{"compound": "reaction Hf(CH3O)(MeCp)2* → Hf(CH3O)(MeCp)* + (MeCp)* on Si-terminated HfSi(210) (axes b < c < a)", "method": "harmonic transition-state theory on rev-vdW-DF2", "remark": "this method missed its lab check on barriers; DFT didn't follow the whole path", "log10 of the rate constant of the forward reaction in s⁻¹ at 200 °C": 7.1, "log10 of the rate constant of the forward reaction in s⁻¹ at 300 °C": 8.2, "log10 of the rate constant of the forward reaction in s⁻¹ at 400 °C": 9.0, "log10 of the reverse rate constant in s⁻¹ at 300 °C, per site at unit coverages": 3.5}
{"compound": "orthorhombic Hf0.5Zr0.5O2(100) slab supported on non-crystalline SiO2", "system": "O atom (bonded to 1 Si at 1.70 Å, 1 Hf at 2.11 Å and 1 Zr at 2.24 Å; 2.4 Å from the defect's centre; 0.4 Å into the orthorhombic Hf0.5Zr0.5O2 from the interface) at an O vacancy with 2 La in place of Zr and Hf beside it (charge 0; 0.8 Å into the orthorhombic Hf0.5Zr0.5O2 from the interface) in a stack", "method": "PBEsol ΔSCF on HSE06 geometries", "remark": "atoms' shifts narrowly missed their lab check; one small model of the interface; the alloy is an ordered stand-in", "O 1s core-level shift relative to the same atom in the defect-free structure [eV]": 0.36, "initial-state component of the O 1s CLS vs. the same atom in the defect-free cell [eV]": 0.49, "final-state term of ΔEB(O 1s) relative to the same atom in the defect-free model [eV]": -0.13}
{"compound": "gallium zinc oxide (amorphous, 1 Ga per 5 Zn)", "system": "Zn atom (bonded to 4 O; to 5 O without the defect; 3.11 Å from the defect) at interstitial H (charge +1; as a hydroxyl; nearest metals Zn at 2.3 Å, Zn at 2.3 Å, Zn at 2.4 Å, Zn at 2.6 Å and Zn at 2.9 Å)", "method": "r2SCAN", "remark": "such values missed their lab check; a learned potential made the glass; the sign means little, as η is near 1", "⁶⁷Zn quadrupolar coupling constant C_Q [MHz]": 9.2, "EFG asymmetry parameter η": 0.91}
{"compound": "acid hydrolysis of the Si-C bond of SiF3-CH2OH by H3O⁺ in water (cluster model of an as-deposited or plasma-treated low-k film)", "system": "associative attack at 1 molar etchant, with 3 more water molecules included explicitly", "method": "ωB97M-V/C-PCM//B3LYP-D4", "remark": "this method missed its lab check; probably too high, as the hydronium must stay beside the bond", "Gibbs energy of activation at 25 °C taken as the largest increase from the reactants or any preceding minimum [kJ/mol]": 184.7, "log10(k_Eyring/s⁻¹) per bond at 25 °C with 1 mol/L etchant": -19.6}
{"compound": "P diffusion along the Σ5(210)[001] symmetric tilt GB in bcc Mo", "method": "r2SCAN", "remark": "this method missed its lab check; may depend on the cell's width", "E_seg relative to the most stable bulk Mo site (negative = bound) [eV]": -2.46}
{"compound": "indium gallium oxide (amorphous, 2 In per 1 Ga)", "system": "O atom (neighbours In at 2.08 Å (which has 5 O), In at 2.15 Å (5 O), In at 2.15 Å (5 O), In at 2.42 Å (6 O)), quenched sample no. 1, free of defects, convolved with a 1 eV broadening function, energies calibrated on the observed peak of ZnO", "method": "LAK with a full core hole on r2SCAN geometries", "remark": "not checked against measurements; a learned potential made the glass", "O K-edge XAS peak cross-section (1st of 3 peaks) [Mb]": 1.24, "peak absorption cross section at the oxygen K edge (2nd peak out of 3) [Mb]": 0.67, "O K-edge XANES peak cross-section (peak 3 of 3) [Mb]": 0.39}
{"compound": "baddeleyite-type hafnium oxide", "system": "W_{Hf}–Si_{Hf} pair, charge -2, spin 1, about C1 symmetry, nucleus: Hf with 7 O at 2.07 to 2.22 Å, 3.16 Å from the atom with the most spin", "method": "DD-PBE0 on HSE06 geometries", "remark": "may be spin-contaminated", "net spin within the atom's Voronoi cell [electrons]": 0.002}
{"compound": "α-cristobalite SiO2(101) with a single-silanol density of 4.9 nm⁻²", "system": "reaction O-InMe2* + MeOH → O-InMe(OMe)* + CH4 (co-reactant's ligand exchange; following O-H* + InMe3 → O-InMe2* + CH4; the grafted In is bonded to one O and one OH of the surface), simulation cell of area 1.63 nm²", "method": "HSE06-D3(BJ)//r2SCAN+rVV10", "remark": "not checked against measurements", "reactant Ead (negative for exothermic adsorption) [eV]": -0.89, "energy of reaction ΔEr (reactants and products both separated) [eV]": -0.90, "energy change on going from infinitely separated reactants to surface-bound products, before any desorb [eV]": -1.03, "E_des of the gas-phase product [eV]": 0.13}
{"compound": "gaseous Nb(NtBu)Cl3", "system": "name: (tert-butylimido)trichloroniobium", "method": "binary-encounter-Bethe (BEB) theory on G0W0 levels//ωB97X-D3(BJ)", "remark": "not checked against measurements", "electron-impact ionisation rate coefficient for Maxwellian electrons at kT = 2 eV [m³/s]": 5e-16, "electron-impact ionisation rate coefficient for Maxwellian electrons at kT = 3 eV [m³/s]": 4.8e-15, "electron-impact ionisation rate coefficient for Maxwellian electrons at kT = 5 eV [m³/s]": 3.5e-14, "electron-impact ionisation rate coefficient for Maxwellian electrons at kT = 10 eV [m³/s]": 1.9e-13}
{"compound": "heavily Te-doped InN (P6₃mc) at a doping level of 4.5×10²⁰ cm⁻³ (1.39% of N replaced)", "system": "periodically repeated neutral dopants, lattice constants fixed at the undoped r2SCAN values", "method": "r2SCAN", "remark": "not checked against measurements", "average relative lattice constant change expected on relaxing the supercell [%]": 0.428, "relative change in lattice parameter c on relaxing the cell [%]": 0.494, "relative linear expansion perpendicular to c expected on cell optimization [%]": 0.394, "ratio of linear lattice strain to dopant concentration, ε/N [Å3]": 9.60}
{"compound": "indium gallium oxide (amorphous, 1 In per 2 Ga)", "system": "Ga atom (bonded to 4 O at 1.83 to 1.88 Å) (the lower in coupling of 2 such), defect-free, melt-quenched sample 5", "method": "r2SCAN", "remark": "such values missed their lab check; a learned potential made the glass", "⁷¹Ga C_Q [MHz]": -16.2, "EFG asymmetry parameter η": 0.78}
{"compound": "Zr in place of one Ir atom 0.8 Å below the Si-terminated IrSi(011) surface", "system": "axes b < a < c", "method": "BEEF-vdW on rescaled rev-vdW-DF2 geometries", "remark": "the same calculation in rev-vdW-DF2 missed its lab check on pure metals", "ΔE_sub (Zr from Zr(s), Ir to Ir(s)) [eV]": 0.27}
{"compound": "amorphous 3:2:1 indium-gallium-zinc oxide", "system": "O atom (bonded to 3 In and 1 Ga; 3.48 Å from the defect) at an O vacancy (charge +2; the missing O was bonded to 3 In; nearest metals In at 2.0 Å, In at 2.3 Å, In at 2.4 Å, Ga at 3.1 Å and Ga at 3.4 Å)", "method": "HSE06 on r2SCAN geometries", "remark": "such values missed their lab check; a learned potential made the glass", "¹⁷O quadrupole coupling constant (C_Q) [MHz]": -2.55}
{"compound": "aqueous conversion of [Ga(C5H8NO2)(H2O)4]²⁺ (octahedral, singlet, ligand bound by 1 amine N and 1 carboxyl O) to [Ga(C5H9NO2)(OH)(H2O)4]²⁺ (octahedral, singlet, ligand bound by 1 carboxyl O, protonated at amine N)", "system": "balanced by liquid water; ligand, in any protonation state: L-prolinate", "method": "LC-ωPBE-D3(BJ)/SMD//B3LYP-D4 with no outer waters", "remark": "not checked against measurements", "standard free energy change ΔG° at 25 °C [kJ/mol]": 8.7}
{"compound": "initially bare TiN(100), then modified (N replaced by 2 O: 5.6 per nm²)", "system": "recoil ejection of TiO from the surface, kick along the outward normal to the group TiO as a whole with ligands that it shared with its neighbours, which has 1 Ti-N, 3 Ti-O and 1 O-Ti bonds to the surface and whose Ti is outermost, 0.71 nm² cell at 0 K", "method": "r2SCAN", "pre-recoil Ti–N bond distance between the kicked species and the surface [Å]": 1.98, "mean d_Ti-O to the surface prior to the kick [Å]": 1.94, "pre-recoil O–Ti bond distance between the kicked species and the surface [Å]": 1.82, "pre-kick Ti-O bond length in the group [Å]": 1.88, "Σq_Bader of the group before the kick [e]": 1.07, "net Bader charge of the kicked titanium atom prior to recoil [e]": 2.13}
{"compound": "MgZnSe2", "space_group": "P-4m2", "system": "Al on Zn's site, an ordered alloy, in the growth that favours it most, with chemical potentials relative to the elements of -0.1 eV for Al and 0 eV for Zn", "method": "r2SCAN+rVV10 with HSE06 band edges", "remark": "not checked against measurements", "defect formation energy at the valence band maximum (q = +1) [eV]": -1.89, "defect formation energy at the valence band maximum (q = -1) [eV]": 4.56, "defect formation enthalpy with the Fermi energy at midgap [eV]": -0.42}
{"compound": "formation of In(SiF3)F2 from InF3 and SiF2 via gas-phase insertion", "method": "collision theory for hard spheres 5 Å across", "remark": "not checked against measurements; no saddle was found, and the real rate may be far lower; may be far slower at low pressure", "log10 of an upper limit on the rate constant (cm³ molecule⁻¹ s⁻¹) at 100 °C in the high-pressure limit": -9.5, "log10 of an upper limit on the rate constant (cm³ molecule⁻¹ s⁻¹) at 200 °C in the high-pressure limit": -9.4, "log10 of an upper limit on the rate constant (cm³ molecule⁻¹ s⁻¹) at 300 °C in the high-pressure limit": -9.4, "log10 of an upper limit on the rate constant (cm³ molecule⁻¹ s⁻¹) at 400 °C in the high-pressure limit": -9.4}
{"compound": "aqueous conversion of [TiCl(OH)2(H2O)3] (octahedral, doublet) to [TiCl(OH)2(H2O)2] (trigonal bipyramidal, doublet)", "system": "atom balance closed with H2O(liq)", "method": "r2SCAN-D4/SMD//B3LYP-D4 with no outer waters", "remark": "not checked against measurements", "standard free energy change ΔG° at 25 °C [kJ/mol]": -1.3}
{"compound": "gas-phase reaction Hf(CH3O)(MeCp)2(CH3) + SiH3NHSiH3 → Hf(N(SiH3)2)(CH3O)(MeCp)2 + CH4", "system": "second reactant: a molecular model of an imide bridge; surface modeled: silicon nitride", "method": "transition-state theory with Eckart tunneling on ωB97M-V//ωB97X-D3(BJ)", "remark": "not checked against measurements", "log10 k_HPL at 100 °C (k in cm³/molecule/s)": -27.7, "log10 k_HPL at 200 °C (k in cm³/molecule/s)": -25.5, "log10 k_HPL at 300 °C (k in cm³/molecule/s)": -24.0, "log10 k_HPL at 400 °C (k in cm³/molecule/s)": -22.9}
{"compound": "Ti diffusion along the Σ7 (0001) twist grain boundary in hcp Ru", "method": "RPBE", "remark": "the same calculation in r2SCAN missed its lab check", "ΔE_sub of Ti relative to the most stable Ti state there [eV]": 0.00, "relative energy of the substitutional Ti–vacancy pair on Ru sites, referenced to the most stable Ti state there [eV]": 1.26}
{"compound": "AlN(0001) surface with three F atoms per four surface Al atoms", "system": "Al atom (bonded to 3 Cl, and to 2 F of the surface) of intact adsorbed AlCl3, coverage 1.00 × 10¹⁴ cm⁻²", "method": "PBEsol ΔSCF on r2SCAN+rVV10 geometries", "remark": "not checked against measurements; the slab has an unscreened polarization field; partly dissociated, with a bond stretched by over 18%; at best metastable, as a reacted form is lower; a bond of the surface opens", "Al 2p3/2 core-level shift with respect to Al bound to 3 Cl atoms in gaseous AlCl3 [eV]": -0.26}
{"compound": "the reaction ZrCpCl2* → ZrCl2* + (Cp)* on Al-terminated D023-ZrAl3(110)", "method": "optB88-vdW//rev-vdW-DF2", "remark": "this method puts whole depositions too far uphill", "ΔE of reaction with adsorbates at infinite separation [eV]": 0.80}
{"compound": "galena (PbS)", "space_group": "Fm-3m", "system": "As on S's site", "method": "DD-RSH-CAM", "remark": "this method missed its lab check", "highest stable defect charge state [e]": 0.00, "minimum stable charge q_min [e]": -1}
{"compound": "interstitial C atom in the vicinity of the a-Al2O3/a-InGaZn4O7 interface", "system": "1.8 Å from interface 1 on the a-InGaZn4O7 side, q = +4: 3 O neighbours, q = 0: 1 O + 2 Zn neighbours", "method": "HSE06", "remark": "one site in one model; shallow levels aren't counted; its depth differs with its charge", "stable charge state at the VBM of amorphous InGaZn4O7 [e]": 4, "most stable charge state when EF lies at the CBM of a-InGaZn4O7 [e]": 2}